Simulation summary

According to a mean-field microkinetic model on optB88-vdW//rev-vdW-DF2 (worse than guessing on published processes), the Ru(acac)3/NH$_{3}$ thermal ALD process for Ru on Ru(10-11) (doses: 10 Pa for 2 s then 100 Pa for 10 s, with 5 s purges, acac: acetylacetonate) (remark: this model missed its lab check; the precursor already loosens a ligand as it lands; the model has no sink for the precursor's carbon, so any that stays limits growth; no growth of Ru, with solid C favoured; that may be false, as this functional puts deposition too far uphill) has a net GPC (Ru, 100 °C) of 0.00 atoms/nm², a net GPC (Ru, 200 °C) of 0.00 atoms/nm² and a net GPC (Ru, 300 °C) of 0.015 atoms/nm².

According to r2SCAN on HSE06 geometries, the complex formed by a B-for-Si substitution and an O antisite on the N site in sinoite (Si$_{2}$N$_{2}$O) (charge -1, spin 1/2, about C1 symmetry, nucleus: N with 1 B at 1.54 Å and 2 Si at 1.70 to 1.71 Å, 1.54 Å from the atom with the most spin) (remark: this charge is never the stable one; in a test radical the isotropic part was over 25% off the all-electron value) has a ¹⁴N isotropic hyperfine coupling constant of 16.4 MHz and a dipolar hyperfine coupling T of ¹⁴N (A∥ = A$_{iso}$ + 2T) of 2.58 MHz.